Calculated properties

| Crystal | Symmetry | System | Functional | Remark | Result |
|---|---|---|---|---|---|
| rhombohedral Pb₃WS₄Se₄ | R3m | - | DFT (PBEsol) | - | strong-absorption onset (α = 10 μm⁻¹) 0.676 eV; reflectance at 589 nm 38.26 %; 589 nm refractive index 3.146; k at 589 nm 1.787; 193 nm refractive index 1.340; k at 193 nm 1.924 |
| orthorhombic GaAgTeS | I2₁2₁2₁ | - | DFT (LDA) | - | volume 24.4 Å^3/atom |
| cubic CuCo | Pm3̄m | - | RPA@PBEsol | doubtful: it includes the strain energy of another functional's geometry | formation energy from the elements 0.23 eV per atom |
| tetragonal AgCuB₂Se₄ | I4̄ | +1% (001) biaxial strain | PET-MAD-S 1.6 (machine-learned potential) | - | volume 18.2 Å^3/atom |
| hexagonal dizirconium silicide | P6̄2m | - | DFT (PBEsol) | - | electronic density of states near the Fermi level (within about 0.2 eV) 0.787 states/eV per atom; ΔE relative to P4/nmm -48.40 meV/atom |
| tetragonal Ta₂HgO₆ | P4₂/mnm | -1.5% (001) biaxial strain | hybrid DFT (HSE06) | - | calculated lowest direct bandgap 3.906 eV; energy difference ΔE with respect to the unstrained lattice 5.130 meV/atom; ⟨σ∥⟩ (tension positive) -4.066 GPa |
| hexagonal Sc₂MgN | P6₃/mmc | -1.5% (0001) biaxial strain | DFT (PBEsol) | - | electronic density of states near the Fermi level (within about 0.2 eV) 0.966 states/eV per atom; energy difference ΔE with respect to the unstrained lattice 5.891 meV/atom; ⟨σ∥⟩ (tension positive) -3.545 GPa |
| monoclinic Ga₃In₂P₄Sb | Cm | - | DFT (PBEsol) | - | formation energy from the elements -0.24 eV per atom |
| hexagonal Mg₅Na | P6/mmm | - | DFT (r2SCAN) | - | bulk modulus 27 GPa |
| tetragonal RuMnSe₂ | P4̄m2 | - | MS0 | doubtful | magnetic moment 0.57 μB per atom |
| monoclinic NbZr₂CrN₄ | C2/m | - | MACE-MPA-0 (machine-learned potential) | - | Voigt–Reuss–Hill shear modulus 97.95 GPa; isotropic Young's modulus in the Voigt–Reuss–Hill (VRH) scheme 255.5 GPa; ν (Hill average) 0.304; polycrystalline P-wave velocity 6.956 km s⁻¹; shear sound speed (polycrystalline) 3.689 km s⁻¹; θD from the mean sound velocity 551.0 K |
| tetragonal TaNa₃Se₄ | I4̄2m | - | DFT (r2SCAN) | - | formation energy from the elements -1.15 eV per atom |
| monoclinic Zr₄Hf₄CN | C2/m | - | DFT (PBEsol) | - | electronic density of states near the Fermi level (within about 0.2 eV) 0.816 states/eV per atom |
| MnNbO3 | R-3c | spins ferromagnetic | DFT (r2SCAN) | - | magnetic moment 0.80 μB per atom |
| tetragonal BiAgSr₂ | P4/mmm | P4/mmm-ordered, unlike-pair fraction 67% | PET-OMat-S (machine-learned potential) | - | volume 33.1 Å^3/atom |
| monoclinic In₂Sc₂As₃F₃ | C2 | - | hybrid DFT (HSE06) | - | calculated lowest direct bandgap 0.952 eV; median optical excitation energy 3.518 eV |
| orthorhombic C₂Cl₆Br₅SeTa | Cmc2₁ | - | DFT (LDA) | doubtful: it includes the strain energy of another functional's geometry | formation energy from the elements -0.56 eV per atom |
| C10H10Br2N2 | P-1 | at 2 GPa | EV93 | - | electron effective mass 2.13 mₑ |
| trigonal Pt₂Co₃ | P3̄m1 | - | BEEF-vdW | doubtful: it includes the strain energy of another functional's geometry | formation energy from the elements 0.09 eV per atom |
| tetragonal Rh₅Ag₂ | I4/mmm | - | PET-OMat-S (machine-learned potential) | - | c44 78.98 GPa; ν (Hill average) 0.294; polycrystalline P-wave velocity 4.937 km s⁻¹; shear sound speed (polycrystalline) 2.666 km s⁻¹; θD from the mean sound velocity 358.7 K |
| hexagonal Cu₆NbTi₂ | P6/mmm | - | PET-MAD-S 1.6 (machine-learned potential) | - | Voigt–Reuss–Hill shear modulus 43.09 GPa; isotropic Young's modulus in the Voigt–Reuss–Hill (VRH) scheme 116.6 GPa; c11 240.1 GPa; c12 95.21 GPa; c13 70.63 GPa; c33 235.1 GPa |
| tetragonal Ni₂GdP₂ | I4/mmm | +1.6% strain along [100], no Poisson relaxation | DFT (r2SCAN) | - | electronic density of states near the Fermi level (within about 0.2 eV) 0.314 states/eV per atom; spin polarization ratio near the Fermi energy 1.00 %; max. atomic spin moment ms 6.782 μ_B |
| brownmillerite In₂Sr₂O₅ | Ima2 | -1.6% (100) biaxial strain | DFT (PBEsol) | doubtful | direction-averaged hole mass mh (harmonic mean) 0.717 mₑ |
| AgInVF6 | F-43m | - | DFT (PBEsol) | - | electronic density of states near the Fermi level (within about 0.2 eV) 0.906 states/eV per atom; spin polarization ratio near the Fermi energy 100 %; max. atomic spin moment ms 0.789 μ_B |